{"compound": "TaW4S9Te", "space_group": "R3m", "method": "rev-vdW-DF2", "density of states within about 0.4 eV of the Fermi energy [states/eV per atom]": 0.171}
{"compound": "orthorhombic SnGe10C3", "space_group": "No. 44", "method": "GFN1-xTB (tight binding)", "density of states within about 0.4 eV of the Fermi energy [states/eV per atom]": 0.208}
{"compound": "HfTiCo2B6", "space_group": "C2/m", "system": "at 5 GPa", "method": "DFT (PBEsol)", "density of states within about 0.4 eV of the Fermi energy [states/eV per atom]": 0.267}
{"compound": "Co3Au3Ag2", "space_group": "Pm", "system": "on the lattice of Co3Au3In2", "method": "DFT (PBEsol)", "density of states within about 0.4 eV of the Fermi energy [states/eV per atom]": 1.177, "maximum spin magnetic moment on a single atom [μB]": 1.893}